DFT results

At the GGA-PBEsol level, Re migration along the Σ5 (210)[001] symmetric tilt grain boundary in fcc Ir (remark: the same calculation in r2SCAN missed its lab check; not relaxed in its magnetic state) shows a ΔE for moving the solute from its most stable bulk Ir site to the segregation site (negative = downhill) of -0.07 eV.